{"formula": "gaseous FeCl(CO)3⁺", "case": "quintet, cation of: tricarbonylchloroiron", "xc": "B2GP-PLYP-D3(BJ)//ωB97X-D3(BJ)", "electronic energy of the S = 1 state relative to the S = 2 state [eV]": 0.54}
{"formula": "Gd-doped tetragonal (P42/nmc) HfO2 with Gd on 6.25% of cation sites and compensating vacancies on 1.56% of O sites", "case": "Hf30Gd2O63 SQS supercell, one configuration, matched to the polar phase's (111) plane at +2% biaxial strain, own lowest-energy orientation", "xc": "r2SCAN+rVV10", "remark": "not checked against measurements; the tetragonal cell is distorted, and is tetragonal only on average", "shortest pseudocubic lattice parameter [Å]": 5.097, "intermediate edge length of the pseudocubic cell [Å]": 5.108, "maximum pseudocubic lattice parameter [Å]": 5.208}
{"formula": "a-InGaZnO4 (6.9 OH/nm²)", "case": "surface Ga atom (bonded to 3 O, and to O of the adsorbate; 1.1 Å below the adsorbate-free surface's top heavy atom) beside the adsorbed product of the step O-GaMe2* + H2O → O-GaMe(OH)* + CH4 (earlier: GaMe3 binds at O-H and loses Me as CH4), adsorbed at a surface density of 0.86 × 10¹⁴ per cm²", "xc": "PBEsol ΔSCF on r2SCAN+rVV10 geometries", "remark": "its lab check passed, but had no case like this; one small patch, and a learned potential made the glass; the surface is metastable, as it has a lower form; its calibration, in a metal, may not carry over; the product may have lower forms", "Ga 2p3/2 binding energy (referenced to the vacuum level of the adsorbate-free surface, calibrated to one measured line) [eV]": 1122.28}
{"formula": "diamond cubic Si", "sg": "Fd-3m, no. 227", "case": "nearest-neighbor Zn_Si–O_i pair, energetically preferred configuration in each charge state", "xc": "hybrid DFT (HSE06)", "relaxation volume for q = -1, EF at the VBM [Å3]": 13.5, "charge-state -1 relaxation volume, Fermi level pinned to the conduction band edge [Å3]": 16.4, "minimum dE_f/dε over defect orientations for biaxial tensile strain in the (001) plane, q = -1, EF at the VBM [meV/%]": -128, "maximum dE_f/dε over defect orientations for biaxial tensile strain in the (001) plane, q = -1, EF at the VBM [meV/%]": -55, "dE_f/dε for uniaxial stress ∥ [110] (ε > 0 in tension, q = -1, EF = E_VBM, min. over orientations) [meV/%]": -117, "strain coefficient of the formation energy (tension positive) for uniaxial loading along [110] with free lateral relaxation, most positive over orientations, charge -1, Fermi level at EV [meV/%]": -3}
{"formula": "appearance of O⁺ from gaseous V(O)H under electron impact (co-products: VH + 2 e⁻)", "xc": "r2SCAN-D4//ωB97X-D3(BJ)", "remark": "not checked against measurements", "0 K thermochemical threshold energy [eV]": 20.15}
{"formula": "aqueous cleavage of the Si-O bond of SiH3-OSiH3 (a cluster model of hydrogen silsesquioxane) by acid hydrolysis with H3O⁺", "case": "associative pathway, 3 additional explicit waters, etchant concentration 1 mol/L", "xc": "PBE0-D3(BJ)/SMD//B3LYP-D4", "remark": "this method missed its lab check; probably too high, as the hydronium must stay beside the bond", "relative Gibbs energy of the pre-reactive complex (25 °C, separated reactants as zero) [kJ/mol]": 34.1, "ΔG(INT1, adduct) at 25 °C relative to separated reactants [kJ/mol]": 71.5, "Gibbs free energy of the second transition state (H transfer) relative to the separated reactants at 25 °C [kJ/mol]": 69.4, "Gibbs energy ΔG of the 2nd intermediate (addition complex) relative to the infinitely separated reactants at 25 °C [kJ/mol]": 68.5, "Gibbs free energy of TS3 (Si-O bond cleavage and H transfer) relative to the separated reactants at 25 °C [kJ/mol]": 69.1, "Gibbs free energy of the product complex relative to the separated reactants at 25 °C [kJ/mol]": 43.7}
{"formula": "dissociation of adsorbed SiHOC(CH3)(CHC(CH3)(O)) into acac* and SiH* on Ru(10-11)", "case": "acac: acetylacetonate", "xc": "harmonic transition-state theory on optB88-vdW//rev-vdW-DF2", "remark": "the same calculation in rev-vdW-DF2 missed its lab check on barriers", "log10 of the forward rate coefficient in s⁻¹ at 200 °C": 8.6, "log10 of the forward rate coefficient in s⁻¹ at 300 °C": 9.4, "log10 of the forward rate coefficient in s⁻¹ at 400 °C": 9.9, "log₁₀(k_−1/s⁻¹), reverse step, per site with θ = 1 for each reacting adsorbate, T = 300 °C": 2.3}
{"formula": "wurtzite Al0.67Sc0.33N doped with Zn on 6.25% of cation sites and charge-compensated by vacancies on 2.08% of the N sites", "case": "stress-free, Al29Sc16Zn3N47 SQS supercell, one configuration", "xc": "r2SCAN+rVV10", "static dielectric constant in the c-plane, strain-clamped": 9.67, "static dielectric tensor component ε33 at fixed strain": 13.31}